Q: What does rMGGAC give for C₂₀H₂₀S₂ [P1̄] (remark: doubtful)?
A: The reciprocal of the direction-averaged inverse hole effective mass is 5.942 m_0.

Q: What does vdW-DF give for Cu2CdSiSe4 [Pmn21]?
A: The reciprocal of the direction-averaged inverse hole effective mass is 0.336 m_0.